First-principles data

r²SCAN+rVV10 predicts that a sheet of Ga2TeSe (C2/m) (number of layers: 3) has an E_vac − E_CBM of 4.1 eV.

HSE06+D3 gives a sheet of In2TeSe (P-3m1) (1-layer-thick film) (remark: doubtful) an E_vac − E_CBM of 3.9 eV.

BEEF-vdW predicts that the (001) surface of MgCd2S3 (Immm) (11.3 Å film) has an E_vac − E_CBM of 5.0 eV.

DFT (r2SCAN) gives a (001) film of Pb2RuBiO6 (about 8 Å thick (on the ordered crystal's own axes), with Sn for the outermost Pb) an E_vac − E_CBM of 5.0 eV.